DFT results

crystal & space group & case & functional & remark & average electron effective mass [m0] & expt. \\
\hline
BeZnTe2 & P3m1 & - & DFT-PBEsol & - & 0.34 & - \\
RbBe2BO3F2 & No. 155 & [0001] axis strained by -3%, remaining dimensions unchanged & DFT-PBEsol & - & 0.54 & - \\
GaBP2 & No. 187 & - & DFT-r2SCAN & doubtful: the gap is so narrow that the bands may be inverted & 0.12 & - \\
SnGeSi2O8 & C2 & - & DFT-PBE & - & 0.61 & - \\
AlB3As4 & No. 215 & (001) biaxial strain, ε = -4.5% & RPBE+D3 & - & 0.32 & - \\
Mg2SiGeO6 & No. 146 & - & DFT-r2SCAN & - & 0.41 & - \\
LuScO2Br2 & No. 99 & - & TASK & - & 2.30 & - \\
sulvanite Cu3NbS4 & - & - & DFT-PBE & - & 1.27 & - \\
Pb2ZrHfO6 & No. 160 & - & DFT (LDA) & - & 0.33 & - \\
SnCO4 & No. 5 & - & DFT-PBE & - & 0.69 & - \\
Zn4SnSiO8 & No. 216 & - & DFT-PBEsol & - & 0.23 & - \\
2H-SnS2 & - & (0001) biaxial strain, ε = +0.8% & DFT (LDA) & - & 0.36 & - \\
Pb8S3Se5 & No. 6 & (001) biaxial strain, ε = -0.8% & optB88-vdW & doubtful & 0.14 & - \\
PbSc2B2O7 & No. 155 & - & DFT-PBE & doubtful & 1.95 & - \\
GeC & No. 156 & (0001) biaxial strain, ε = -3% & DFT-r2SCAN & - & 0.67 & - \\
Zn3SiGe2N6 & No. 12 & - & DFT-r2SCAN & doubtful & 0.37 & - \\
Y2CdSe4 & P3m1 & - & DFT-PBE & doubtful & 0.82 & - \\
BiOI & No. 62 & - & r2SCAN+rVV10 & - & 0.47 & - \\
CdZnMo2O8 & No. 3 & (100) biaxial strain, ε = -0.8% & DFT-PBEsol & - & 1.47 & - \\
Ba2ZrPbO6 & No. 123 & (110) biaxial strain, ε = +1% & DFT-PBE & - & 0.29 & - \\
β-SiC & - & [110] axis strained by +1.5%, remaining dimensions unchanged & PW91 & doubtful: the result may have an error that comes from the set-up or the analysis & 0.29 & unstrained SiC (3C, F-43m): electron mass 0.32 m_e (conductivity) \\
LiAsO2 & No. 156 & - & PBE+D3(BJ) & - & 1.08 & - \\
SrGa2Se4 & Cccm & -1.2% biaxial strain in the (010) plane & DFT (LDA) & - & 0.32 & - \\
Al2AsSb & No. 160 & - & DFT-PBE & - & 0.09 & - \\